Relaxed structures from a DFT study of these cases:
- an O vacancy with added N near the interface of SiO2 on Si(001) (model 3)
- an O vacancy near the interface of SiO2 on Si(001) (model 3)

They can include metastable forms and reference structures, such as a clean host or a free molecule. Learned potentials proposed many of the starting structures, and made any amorphous part.

A periodic cell (H6NO68Si133, charge -1), relaxed in r2SCAN:
208
Lattice="10.8886 0 0 0 10.8886 0 0.5359 0.1607 30.0152" pbc="T T T"
O 2.811 8.189 0.146
O 8.318 2.702 0.238
Si 4.395 4.107 0.629
Si 1.657 7.098 0.603
Si 3.93 9.312 0.622
Si 1.283 1.284 0.711
Si 9.138 9.098 0.741
Si 7.245 1.561 0.767
Si 9.431 3.772 0.829
Si 7.45 7.376 0.763
Si 2.816 5.408 1.847
Si 5.575 8.207 1.94
Si 2.828 0.032 1.964
Si 8.321 5.517 1.963
Si 0.089 8.204 1.964
Si 5.672 2.769 2.05
Si 8.295 10.843 2.092
Si 0.041 2.615 2.173
Si 4.225 1.383 3.326
Si 1.487 4.083 3.321
Si 4.22 6.76 3.261
Si 1.454 9.565 3.343
Si 6.982 4.161 3.395
Si 9.712 6.787 3.374
Si 6.839 9.563 3.408
Si 9.628 1.263 3.516
Si 2.85 8.152 4.635
Si 2.855 2.734 4.692
Si 0.16 5.431 4.736
Si 5.558 5.465 4.721
Si 8.278 8.163 4.691
Si 5.53 0.039 4.765
Si 8.29 2.735 4.758
Si 0.143 10.843 4.815
Si 1.502 1.371 6.092
Si 6.913 1.391 6.111
Si 4.21 4.09 6.076
Si 9.679 4.072 6.1
Si 1.517 6.814 6.066
Si 6.928 6.819 6.083
Si 4.172 9.515 6.064
Si 9.629 9.491 6.111
Si 8.296 5.438 7.433
Si 2.861 5.455 7.443
Si 11.017 8.142 7.441
Si 5.555 8.181 7.437
Si 2.835 10.881 7.445
Si 0.138 2.713 7.466
Si 5.56 2.744 7.46
Si 8.284 10.895 7.452
Si 4.196 1.369 8.79
Si 9.649 1.356 8.831
Si 1.507 4.08 8.804
Si 6.941 4.091 8.819
Si 4.215 6.814 8.824
Si 9.666 6.779 8.8
Si 1.469 9.521 8.808
Si 6.907 9.545 8.807
Si 8.281 8.149 10.12
Si 2.868 2.728 10.172
Si 8.289 2.725 10.197
Si 11.028 5.417 10.159
Si 5.588 5.451 10.18
Si 2.836 8.176 10.179
Si 5.542 10.922 10.158
Si 11.012 10.876 10.185
Si 1.511 1.36 11.522
Si 6.871 1.39 11.549
Si 4.24 4.084 11.549
Si 1.499 6.762 11.526
Si 6.953 6.813 11.536
Si 9.617 9.488 11.495
Si 4.187 9.577 11.528
Si 9.682 4.079 11.551
Si 10.951 8.08 12.83
Si 5.566 8.209 12.832
Si 8.205 10.834 12.815
Si 11.065 2.713 12.886
Si 2.905 5.445 12.91
Si 8.321 5.448 12.909
Si 2.848 10.926 12.94
Si 5.561 2.763 12.993
Si 9.591 1.302 14.074
Si 1.436 9.43 14.11
Si 4.274 6.882 14.234
Si 1.565 4.062 14.267
Si 6.975 4.159 14.335
Si 9.658 6.775 14.329
Si 6.876 9.521 14.269
Si 4.184 1.413 14.388
Si 10.876 10.72 15.379
Si 8.381 2.681 15.532
Si 2.777 8.157 15.524
Si 11.118 5.429 15.619
Si 8.253 8.171 15.641
Si 5.754 5.716 15.659
Si 5.563 10.903 15.686
Si 3.083 2.999 15.79
O 1.054 0.855 16.083
Si 10.132 3.651 16.765
Si 7.262 1.155 16.922
Si 3.981 9.609 16.88
Si 9.387 9.738 16.905
Si 4.209 4.661 16.951
Si 1.822 6.56 16.97
Si 0.833 1.992 17.215
O 2.359 2.542 17.249
Si 6.897 7.108 17.248
O 8.338 10.902 17.397
N 3.046 5.649 17.556
H 3.094 10.55 17.621
O 5.098 3.927 18.12
H 9.729 3.999 18.141
O 1.012 7.339 18.167
O 6.833 1.951 18.283
O 9.889 9.03 18.299
Si 5.364 8.518 18.375
O 11.184 1.202 18.53
Si 6.369 3.373 18.9
O 7.606 4.433 18.941
O 9.549 6.445 18.976
Si 10.575 7.712 18.963
Si 7.977 6.015 19.126
O 5.965 9.822 19.224
O 4.813 7.514 19.566
Si 10.919 1.238 20.114
O 5.892 3.112 20.415
O 9.332 1.194 20.498
O 11.006 8.129 20.475
O 0.684 2.603 20.652
O 7.683 6.326 20.718
Si 5.645 10.411 20.7
O 0.692 10.779 20.747
O 4.656 0.799 20.757
O 3.278 2.989 21.003
Si 4.732 2.349 21.226
Si 4.575 7.684 21.154
O 7.032 10.909 21.346
O 1.587 4.975 21.392
Si 10.92 9.448 21.398
Si 1.794 3.355 21.538
O 3.044 7.286 21.499
Si 8.585 0.275 21.613
O 4.926 9.222 21.552
O 9.346 9.737 21.676
O 5.514 6.71 22.039
Si 7.008 6.118 22.175
Si 2.326 6.085 22.303
O 6.979 4.562 22.657
O 5.201 2.521 22.776
O 0.781 9.184 22.801
O 8.718 1.002 23.047
O 1.532 2.828 23.045
O 3.462 5.253 23.11
O 7.753 6.961 23.349
O 1.336 6.699 23.421
Si 6.191 3.503 23.605
H 1.99 3.241 23.783
Si 0.677 8.069 23.957
O 10.04 7.755 24.309
Si 8.073 1.216 24.5
O 7.186 2.57 24.476
Si 3.905 5.125 24.644
O 5.323 4.365 24.671
Si 8.593 7.215 24.702
O 7.179 10.798 24.914
O 2.733 4.211 25.308
O 4.024 6.575 25.337
O 1.399 8.615 25.282
O 9.305 1.43 25.53
O 8.723 5.808 25.518
O 7.943 8.355 25.667
O 5.429 8.826 25.72
Si 6.878 9.55 25.912
H 2.842 10.606 25.883
O 0.752 2.679 26.156
Si 4.538 7.658 26.426
Si 2.155 9.438 26.444
Si 10.149 2.228 26.643
Si 2.028 3.561 26.605
O 9.357 3.606 26.99
Si 8.968 5.185 26.991
O 3.255 8.404 27.08
O 3.117 2.611 27.326
O 5.292 4.143 27.418
O 6.926 10.175 27.416
O 5.402 6.826 27.529
O 1.625 4.772 27.587
O 1.089 9.955 27.551
O 5.369 1.436 27.733
O 10.181 6.027 27.695
O 7.602 5.355 27.832
O 10.348 1.186 27.877
Si 4.566 2.811 28.008
Si 6.019 5.437 28.098
Si 6.149 0.221 28.485
Si 0.575 5.521 28.556
Si 11.018 10.763 28.573
O 9.91 9.738 29.177
O 1.376 6.72 29.286
H 7.698 7.302 29.344
O 5.094 10.181 29.294
O 7.21 0.92 29.477
O 4.411 3.104 29.595
O 10.907 4.44 29.611
H 2.339 2.383 29.728
O 5.757 5.351 29.703
O 0.953 0.333 29.882

A periodic cell (H6NO68Si133, net moment 1 μB), relaxed in r2SCAN:
208
Lattice="10.8886 0 0 0 10.8886 0 0.5359 0.1607 30.0152" pbc="T T T"
O 2.819 8.189 0.15
O 8.327 2.701 0.244
Si 4.404 4.105 0.629
Si 1.664 7.097 0.602
Si 3.939 9.311 0.623
Si 1.29 1.284 0.714
Si 9.146 9.095 0.742
Si 7.255 1.56 0.769
Si 9.44 3.772 0.831
Si 7.458 7.374 0.765
Si 2.825 5.407 1.846
Si 5.583 8.206 1.942
Si 2.837 0.032 1.966
Si 8.329 5.516 1.966
Si 0.097 8.204 1.966
Si 5.681 2.768 2.052
Si 8.306 10.841 2.094
Si 0.051 2.616 2.176
Si 4.234 1.383 3.326
Si 1.496 4.085 3.322
Si 4.227 6.758 3.261
Si 1.462 9.564 3.344
Si 6.989 4.16 3.397
Si 9.721 6.787 3.375
Si 6.847 9.562 3.408
Si 9.636 1.262 3.517
Si 2.858 8.15 4.635
Si 2.864 2.735 4.692
Si 0.169 5.431 4.737
Si 5.564 5.465 4.722
Si 8.286 8.164 4.69
Si 5.538 0.038 4.764
Si 8.298 2.734 4.758
Si 0.151 10.843 4.815
Si 1.51 1.372 6.09
Si 6.921 1.389 6.111
Si 4.217 4.09 6.079
Si 9.688 4.072 6.098
Si 1.526 6.814 6.067
Si 6.936 6.819 6.081
Si 4.18 9.514 6.062
Si 9.637 9.491 6.111
Si 8.304 5.438 7.429
Si 2.868 5.455 7.447
Si 0.135 8.142 7.441
Si 5.564 8.181 7.434
Si 2.844 10.881 7.441
Si 0.146 2.712 7.464
Si 5.569 2.743 7.46
Si 8.292 10.895 7.452
Si 4.204 1.366 8.788
Si 9.659 1.356 8.828
Si 1.512 4.077 8.804
Si 6.952 4.091 8.815
Si 4.225 6.817 8.821
Si 9.671 6.779 8.797
Si 1.477 9.524 8.804
Si 6.914 9.543 8.806
Si 8.289 8.149 10.119
Si 2.876 2.724 10.169
Si 8.298 2.724 10.193
Si 11.031 5.416 10.156
Si 5.599 5.451 10.173
Si 2.843 8.18 10.174
Si 5.551 10.921 10.157
Si 11.019 10.876 10.183
Si 1.52 1.357 11.523
Si 6.884 1.387 11.544
Si 4.252 4.082 11.537
Si 9.687 4.079 11.55
Si 1.502 6.767 11.514
Si 6.962 6.811 11.533
Si 9.624 9.491 11.493
Si 4.193 9.578 11.527
Si 10.958 8.082 12.825
Si 5.581 8.214 12.826
Si 8.215 10.834 12.817
Si 11.066 2.704 12.882
Si 2.912 5.447 12.885
Si 8.327 5.447 12.909
Si 2.854 10.924 12.944
Si 5.573 2.762 12.98
Si 9.595 1.303 14.084
Si 1.433 9.431 14.116
Si 1.571 4.075 14.244
Si 4.271 6.881 14.212
Si 6.987 4.143 14.334
Si 9.658 6.785 14.324
Si 6.884 9.519 14.271
Si 4.215 1.403 14.38
Si 10.88 10.723 15.389
Si 8.388 2.676 15.549
Si 2.805 8.169 15.51
Si 11.101 5.408 15.591
Si 5.777 5.738 15.62
Si 8.249 8.162 15.646
Si 5.576 10.899 15.694
Si 3.06 2.973 15.752
O 1.06 0.859 16.093
Si 10.141 3.645 16.785
Si 7.268 1.15 16.939
Si 4.227 4.637 16.926
Si 1.788 6.574 16.927
Si 3.992 9.613 16.891
Si 9.389 9.732 16.921
Si 0.847 1.99 17.235
O 2.378 2.55 17.234
Si 6.903 7.088 17.266
O 8.348 10.9 17.41
N 3.018 5.611 17.451
H 3.09 10.544 17.625
O 5.13 3.943 18.086
H 9.747 4.018 18.156
O 1.014 7.322 18.156
O 6.826 1.944 18.294
O 9.904 9.021 18.303
Si 5.366 8.511 18.386
O 11.214 1.2 18.548
Si 6.375 3.369 18.912
O 7.616 4.421 18.951
O 9.559 6.438 18.973
Si 10.586 7.704 18.976
Si 7.993 6 19.152
O 5.981 9.803 19.225
O 4.781 7.497 19.544
Si 10.929 1.221 20.136
O 5.855 3.126 20.406
O 9.338 1.159 20.494
O 11.032 8.118 20.475
O 4.68 0.785 20.75
O 0.674 2.59 20.677
O 7.702 6.319 20.732
Si 5.658 10.389 20.709
O 0.711 10.762 20.756
O 3.265 2.949 21.022
Si 4.562 7.66 21.146
Si 4.728 2.33 21.24
O 1.592 4.954 21.404
Si 10.945 9.431 21.417
O 7.05 10.868 21.351
O 3.034 7.262 21.492
O 4.923 9.197 21.537
Si 8.601 0.246 21.625
Si 1.788 3.335 21.57
O 9.369 9.712 21.686
O 5.509 6.677 22.003
Si 7.003 6.101 22.185
Si 2.331 6.064 22.319
O 6.982 4.542 22.647
O 5.219 2.498 22.779
O 0.81 9.16 22.812
O 8.731 0.986 23.049
O 1.525 2.815 23.074
O 3.476 5.236 23.112
O 1.347 6.677 23.439
O 7.713 6.952 23.368
Si 6.204 3.486 23.611
H 1.974 3.231 23.817
Si 0.673 8.044 23.97
O 10.024 7.73 24.256
Si 8.091 1.204 24.507
O 7.206 2.559 24.475
O 5.334 4.349 24.671
Si 3.918 5.113 24.65
Si 8.587 7.204 24.705
O 7.194 10.79 24.917
O 2.743 4.205 25.313
O 4.045 6.568 25.33
O 1.355 8.579 25.316
O 9.325 1.42 25.531
O 8.727 5.799 25.518
O 7.962 8.351 25.674
O 5.444 8.819 25.722
H 2.824 10.575 25.842
Si 6.891 9.544 25.919
O 0.761 2.68 26.163
Si 4.549 7.652 26.424
Si 2.15 9.421 26.443
Si 10.16 2.223 26.648
Si 2.04 3.557 26.614
O 9.36 3.597 26.992
Si 8.975 5.177 26.993
O 3.261 8.394 27.07
O 3.128 2.604 27.331
O 5.301 4.139 27.42
O 6.939 10.17 27.421
O 5.409 6.822 27.531
O 1.641 4.77 27.596
O 1.111 9.958 27.567
O 5.383 1.433 27.736
O 10.192 6.018 27.691
O 7.612 5.353 27.837
O 10.358 1.183 27.883
Si 4.577 2.806 28.011
Si 6.028 5.434 28.1
Si 6.161 0.217 28.488
Si 0.585 5.52 28.557
Si 11.029 10.761 28.579
O 9.92 9.733 29.18
O 1.38 6.722 29.289
H 7.706 7.298 29.347
O 5.105 10.178 29.297
O 7.22 0.915 29.483
O 4.422 3.098 29.599
O 10.916 4.442 29.616
H 2.346 2.381 29.729
O 5.766 5.349 29.706
O 0.952 0.332 29.898

A periodic cell (H6NO68Si133, charge +1), relaxed in r2SCAN:
208
Lattice="10.8886 0 0 0 10.8886 0 0.5359 0.1607 30.0152" pbc="T T T"
O 2.818 8.19 0.156
O 8.329 2.7 0.251
Si 4.404 4.105 0.62
Si 1.661 7.097 0.595
Si 3.94 9.312 0.618
Si 1.287 1.279 0.705
Si 9.141 9.093 0.733
Si 7.255 1.558 0.762
Si 9.444 3.772 0.828
Si 7.457 7.369 0.76
Si 2.825 5.407 1.847
Si 5.586 8.202 1.942
Si 2.835 0.03 1.965
Si 8.328 5.513 1.969
Si 0.094 8.205 1.966
Si 5.679 2.767 2.05
Si 8.306 10.838 2.095
Si 0.058 2.615 2.176
Si 4.234 1.381 3.322
Si 1.498 4.086 3.321
Si 4.225 6.758 3.258
Si 1.462 9.563 3.339
Si 6.986 4.158 3.393
Si 9.721 6.787 3.373
Si 6.848 9.559 3.407
Si 9.637 1.263 3.511
Si 2.859 8.148 4.637
Si 2.865 2.732 4.694
Si 0.171 5.429 4.737
Si 5.565 5.463 4.724
Si 8.288 8.161 4.693
Si 5.539 0.036 4.764
Si 8.298 2.732 4.759
Si 0.152 10.84 4.816
Si 1.508 1.374 6.087
Si 6.92 1.387 6.11
Si 4.215 4.091 6.078
Si 9.685 4.075 6.095
Si 1.523 6.814 6.068
Si 6.933 6.82 6.08
Si 4.177 9.516 6.059
Si 9.635 9.492 6.111
Si 8.303 5.438 7.429
Si 2.868 5.451 7.449
Si 0.137 8.141 7.443
Si 5.562 8.183 7.435
Si 2.843 10.881 7.442
Si 0.143 2.712 7.463
Si 5.572 2.739 7.465
Si 8.291 10.893 7.455
Si 4.197 1.37 8.789
Si 9.653 1.362 8.826
Si 1.504 4.08 8.803
Si 6.949 4.097 8.814
Si 4.219 6.823 8.819
Si 9.663 6.784 8.795
Si 1.471 9.531 8.803
Si 6.906 9.548 8.806
Si 8.284 8.154 10.118
Si 2.871 2.727 10.171
Si 8.295 2.726 10.196
Si 11.027 5.42 10.153
Si 5.595 5.455 10.171
Si 2.837 8.184 10.171
Si 5.548 10.922 10.163
Si 11.013 10.88 10.183
Si 1.509 1.365 11.523
Si 6.875 1.398 11.544
Si 4.244 4.092 11.532
Si 9.677 4.091 11.549
Si 1.49 6.779 11.507
Si 6.952 6.819 11.53
Si 9.611 9.503 11.491
Si 4.179 9.582 11.528
Si 10.946 8.091 12.819
Si 5.575 8.218 12.824
Si 8.205 10.842 12.82
Si 11.058 2.71 12.883
Si 2.902 5.459 12.873
Si 8.32 5.456 12.907
Si 2.843 10.929 12.943
Si 5.564 2.772 12.977
Si 9.575 1.324 14.085
Si 1.411 9.444 14.113
Si 1.558 4.102 14.237
Si 4.248 6.893 14.211
Si 6.974 4.154 14.332
Si 9.642 6.801 14.32
Si 6.866 9.53 14.272
Si 4.207 1.415 14.375
Si 10.86 10.737 15.386
Si 2.794 8.19 15.506
Si 8.373 2.693 15.554
Si 11.08 5.419 15.585
Si 5.772 5.76 15.604
Si 8.222 8.164 15.639
Si 3.041 2.982 15.736
Si 5.556 10.907 15.695
O 1.042 0.868 16.092
Si 10.132 3.657 16.79
Si 7.246 1.164 16.939
Si 4.207 4.66 16.935
Si 1.764 6.593 16.925
Si 3.971 9.629 16.898
Si 9.364 9.74 16.928
Si 0.839 1.999 17.24
O 2.373 2.563 17.219
Si 6.883 7.095 17.278
N 2.995 5.63 17.428
O 8.328 10.913 17.401
H 3.062 10.562 17.618
O 5.125 3.967 18.073
O 0.992 7.345 18.144
H 9.741 4.039 18.158
O 6.802 1.958 18.288
O 9.883 9.035 18.304
Si 5.345 8.526 18.395
O 11.207 1.21 18.549
Si 6.361 3.383 18.914
O 7.606 4.431 18.938
O 9.546 6.453 18.966
Si 10.57 7.72 18.982
Si 7.985 6.006 19.16
O 5.968 9.818 19.22
O 4.769 7.506 19.546
Si 10.922 1.233 20.142
O 5.836 3.147 20.402
O 9.33 1.17 20.492
O 11.026 8.133 20.473
O 4.672 0.801 20.739
O 0.666 2.607 20.67
O 7.692 6.321 20.733
Si 5.649 10.406 20.709
O 0.705 10.773 20.756
O 3.252 2.962 21.019
Si 4.714 2.343 21.242
Si 4.553 7.672 21.153
O 7.042 10.882 21.343
O 1.583 4.967 21.405
Si 10.938 9.444 21.422
O 3.026 7.272 21.493
O 4.913 9.212 21.531
Si 8.593 0.257 21.626
Si 1.777 3.349 21.571
O 9.36 9.722 21.679
O 5.507 6.694 22.006
Si 6.996 6.108 22.193
Si 2.325 6.073 22.324
O 6.97 4.549 22.648
O 5.212 2.505 22.776
O 0.801 9.169 22.814
O 8.725 0.992 23.05
O 1.512 2.821 23.071
O 3.473 5.245 23.112
O 1.345 6.689 23.444
O 7.719 6.957 23.366
Si 6.195 3.49 23.614
H 1.959 3.233 23.818
Si 0.671 8.055 23.976
O 10.023 7.738 24.269
Si 8.083 1.207 24.508
O 7.198 2.562 24.475
O 5.325 4.352 24.674
Si 3.91 5.117 24.652
Si 8.586 7.208 24.708
O 7.187 10.792 24.915
O 2.734 4.205 25.309
O 4.036 6.569 25.337
O 1.359 8.596 25.316
O 9.315 1.422 25.535
O 8.723 5.801 25.519
O 7.954 8.351 25.677
O 5.437 8.822 25.721
Si 6.885 9.545 25.916
H 2.83 10.589 25.857
O 0.756 2.678 26.164
Si 4.543 7.655 26.426
Si 2.153 9.43 26.448
Si 10.154 2.225 26.649
Si 2.034 3.556 26.61
O 9.358 3.6 26.999
Si 8.971 5.179 26.992
O 3.258 8.399 27.078
O 3.124 2.606 27.33
O 5.297 4.143 27.423
O 6.935 10.17 27.42
O 5.405 6.828 27.536
O 1.639 4.768 27.597
O 1.112 9.961 27.576
O 5.382 1.437 27.74
O 10.186 6.022 27.694
O 7.609 5.356 27.841
O 10.353 1.187 27.888
Si 4.573 2.809 28.007
Si 6.025 5.439 28.096
Si 6.16 0.219 28.482
Si 0.582 5.522 28.551
Si 11.023 10.763 28.577
O 9.912 9.731 29.177
O 1.379 6.723 29.287
H 7.705 7.288 29.345
O 5.105 10.182 29.3
O 7.22 0.911 29.484
O 4.414 3.1 29.599
O 10.919 4.449 29.621
H 2.344 2.369 29.716
O 5.764 5.353 29.707
O 0.934 0.327 29.91

A periodic cell (H6NO68Si133, charge +1), relaxed in r2SCAN:
208
Lattice="10.8886 0 0 0 10.8886 0 0.5359 0.1607 30.0152" pbc="T T T"
O 2.796 8.204 0.147
O 8.298 2.717 0.242
Si 4.404 4.11 0.634
Si 1.644 7.111 0.601
Si 3.919 9.324 0.617
Si 1.283 1.297 0.711
Si 7.239 1.567 0.775
Si 9.414 3.785 0.824
Si 7.444 7.393 0.77
Si 9.137 9.113 0.752
Si 2.811 5.42 1.84
Si 5.564 8.224 1.94
Si 2.825 0.048 1.968
Si 8.309 5.532 1.971
Si 0.085 8.221 1.977
Si 5.67 2.78 2.067
Si 8.294 10.859 2.105
Si 10.914 2.626 2.166
Si 4.214 1.399 3.332
Si 1.47 4.099 3.31
Si 4.204 6.779 3.262
Si 6.967 4.183 3.41
Si 9.7 6.806 3.379
Si 1.446 9.591 3.353
Si 6.825 9.582 3.408
Si 9.617 1.29 3.529
Si 2.839 8.174 4.641
Si 2.835 2.754 4.685
Si 0.149 5.448 4.734
Si 5.535 5.49 4.733
Si 8.263 8.186 4.691
Si 5.519 0.058 4.768
Si 8.278 2.761 4.772
Si 0.136 10.875 4.827
Si 1.492 1.409 6.11
Si 6.896 1.412 6.116
Si 4.173 4.109 6.076
Si 9.664 4.106 6.109
Si 1.499 6.834 6.064
Si 6.91 6.85 6.089
Si 4.162 9.54 6.071
Si 9.612 9.52 6.108
Si 8.278 5.476 7.439
Si 10.996 8.166 7.431
Si 5.534 2.771 7.451
Si 11.009 2.755 7.483
Si 2.825 5.471 7.453
Si 5.544 8.212 7.451
Si 2.833 10.913 7.453
Si 8.268 10.919 7.456
Si 4.192 1.404 8.807
Si 9.63 1.39 8.828
Si 6.909 4.121 8.801
Si 4.2 6.821 8.809
Si 9.634 6.836 8.809
Si 1.454 9.543 8.787
Si 6.899 9.578 8.829
Si 1.449 4.139 8.853
Si 2.813 8.177 10.141
Si 5.555 0.079 10.186
Si 2.845 2.772 10.17
Si 8.246 2.76 10.175
Si 5.581 5.484 10.181
Si 10.946 5.495 10.22
Si 8.267 8.19 10.164
Si 10.994 10.892 10.159
Si 1.484 1.377 11.481
Si 4.22 4.13 11.539
Si 4.194 9.545 11.46
Si 9.61 9.556 11.525
Si 6.901 1.439 11.596
Si 9.528 4.151 11.57
Si 6.94 6.83 11.57
Si 1.45 6.858 11.556
Si 10.971 2.757 12.755
Si 5.588 8.257 12.836
Si 2.852 10.879 12.822
Si 2.881 5.516 12.872
Si 10.929 8.198 12.915
Si 8.266 10.912 12.902
Si 5.55 2.826 12.994
Si 8.168 5.463 13.075
Si 1.481 4.063 14.076
Si 4.275 1.257 14.207
Si 9.616 1.479 14.164
Si 4.187 7.003 14.194
Si 1.423 9.615 14.195
Si 6.919 9.547 14.282
Si 9.65 6.809 14.354
Si 6.682 4.22 14.585
Si 2.723 2.519 15.344
Si 11.082 0.221 15.501
Si 11.154 5.404 15.549
Si 2.782 8.302 15.535
Si 8.301 2.768 15.638
Si 8.274 8.211 15.673
Si 5.632 10.918 15.719
Si 5.134 5.84 15.981
O 1.401 1.488 16.197
Si 10.03 3.818 16.839
N 3.498 5.453 16.835
Si 1.995 6.469 16.764
Si 4.013 9.701 16.93
Si 9.572 9.802 16.9
Si 7.353 1.12 17.029
Si 3.448 3.762 17.201
Si 6.787 7.147 17.267
O 8.462 10.872 17.484
Si 0.83 2.414 17.557
H 3.104 10.677 17.605
O 4.927 3.487 17.825
O 2.146 3.246 18.104
O 10.307 8.909 18.056
H 9.639 4.257 18.186
O 1.206 6.883 18.174
O 6.885 1.888 18.395
Si 5.357 8.58 18.436
O 11.175 1.28 18.566
Si 6.218 3.303 18.818
O 7.335 4.491 18.762
O 9.498 6.467 18.821
Si 10.745 7.531 18.837
Si 7.914 6.023 19.062
O 6.023 9.814 19.299
O 4.697 7.542 19.531
Si 10.876 1.167 20.172
O 5.637 3.228 20.304
O 11.109 8.009 20.339
O 9.289 1.068 20.508
O 4.696 0.789 20.733
O 7.733 6.25 20.669
O 0.676 10.669 20.658
O 0.582 2.524 20.783
Si 5.648 10.379 20.78
O 3.158 2.843 21.098
Si 4.665 2.329 21.236
Si 4.53 7.65 21.151
Si 10.936 9.306 21.298
O 1.562 4.904 21.456
O 3.023 7.196 21.503
O 9.345 9.561 21.528
O 7.025 10.814 21.479
O 4.858 9.191 21.559
Si 8.605 11.001 21.647
Si 1.706 3.284 21.661
O 5.54 6.675 21.937
Si 7.028 6.08 22.133
Si 2.333 6.009 22.362
O 6.989 4.522 22.586
O 5.245 2.489 22.73
O 0.779 9.058 22.702
O 8.856 0.771 23.09
O 3.501 5.183 23.119
O 1.438 2.806 23.172
O 7.748 6.927 23.311
O 1.369 6.641 23.486
Si 6.246 3.456 23.566
H 1.905 3.218 23.908
Si 0.672 8.028 23.944
O 7.293 2.506 24.339
O 10.029 7.714 24.263
Si 8.145 1.138 24.494
O 5.38 4.288 24.653
Si 3.964 5.063 24.659
Si 8.583 7.184 24.681
O 7.189 10.781 24.936
O 1.367 8.667 25.232
O 2.78 4.178 25.337
O 4.106 6.527 25.312
O 9.347 1.403 25.537
O 8.707 5.779 25.494
O 7.935 8.327 25.639
O 5.425 8.818 25.734
Si 6.88 9.527 25.928
H 2.866 10.589 25.9
O 0.768 2.692 26.179
Si 4.542 7.63 26.419
Si 2.147 9.425 26.429
Si 2.052 3.555 26.642
Si 10.167 2.224 26.655
O 9.346 3.59 26.981
Si 8.968 5.171 26.976
O 3.219 8.34 27.03
O 3.127 2.593 27.364
O 5.294 4.143 27.423
O 6.938 10.148 27.433
O 5.397 6.823 27.545
O 1.085 9.934 27.545
O 1.654 4.777 27.613
O 5.401 1.436 27.73
O 10.195 6.015 27.653
O 7.609 5.36 27.828
O 10.365 1.188 27.892
Si 4.587 2.801 28.021
Si 6.026 5.435 28.104
Si 6.158 0.211 28.489
Si 0.573 5.529 28.549
Si 11.035 10.758 28.574
O 9.921 9.748 29.194
O 1.35 6.737 29.293
O 5.082 10.186 29.289
H 7.696 7.315 29.352
O 7.208 0.901 29.501
O 4.441 3.089 29.611
O 10.883 4.459 29.606
O 5.773 5.347 29.712
H 2.339 2.42 29.752
O 0.99 0.328 29.873
